{"formula": "InGaZnO4 (amorphous, low density, 5.53 g/cm³)", "case": "metal atom (of those within 4 Å) whose 1s level changes most at an O vacancy (charge +2)", "xc": "r2SCAN", "remark": "such values missed their lab check; a learned potential made the glass; some sites include a lasting rearrangement of the glass", "size of the quadrupole coupling C_Q of ⁶⁷Zn (mean over 8 sites where that is Zn) [MHz]": 43.3, "size of the quadrupole coupling C_Q of ⁶⁷Zn (lowest of 8 sites where that is Zn) [MHz]": 23.4, "size of the quadrupole coupling C_Q of ⁶⁷Zn (highest of 8 sites where that is Zn) [MHz]": 53.8, "scatter (1σ) of the size of the quadrupole coupling C_Q of ⁶⁷Zn (over 8 sites where that is Zn) [MHz]": 10.4, "size of the quadrupole coupling C_Q of ⁷¹Ga (mean over 10 sites where that is Ga) [MHz]": 33.7, "size of the quadrupole coupling C_Q of ⁷¹Ga (lowest of 10 sites where that is Ga) [MHz]": 9.7}
{"formula": "a-In-Zn-O (cation ratio In:Zn = 1:2)", "case": "metal atom (of those within 4 Å) whose 1s level changes most at interstitial H (charge +1)", "xc": "LAK on r²SCAN geometries", "remark": "such values missed their lab check; a learned potential made the glass; some sites aren't minima in HSE06; some sites include a lasting rearrangement of the glass", "size of the quadrupole coupling C_Q of ⁶⁷Zn (mean over 4 sites where that is Zn) [MHz]": 23.9, "size of the quadrupole coupling C_Q of ⁶⁷Zn (lowest of 4 sites where that is Zn) [MHz]": 16.8, "size of the quadrupole coupling C_Q of ⁶⁷Zn (highest of 4 sites where that is Zn) [MHz]": 33.5, "scatter (1σ) of the size of the quadrupole coupling C_Q of ⁶⁷Zn (over 4 sites where that is Zn) [MHz]": 7.6}